Computed values

crystal, system, functional, remark, thermodynamically stable charge state across the entire band gap of Si [e]
W on Si's site near the interface of SiO2 on Si(001) (model 3), "1.4 Å from interface 2 in a-SiO2, coordinated by 4 O", r2SCAN, one site in one model; shallow levels aren't counted, 0.00
regular Si atom (as a self-trapping site) near the interface of HfO2/SiO2 on Si(001) (model 2), "second SiO2/HfO2 interface (3), 2.3 Å into the amorphous SiO2, at a site bonded to 4 O", HSE06, one site in one model; shallow levels aren't counted, 0.00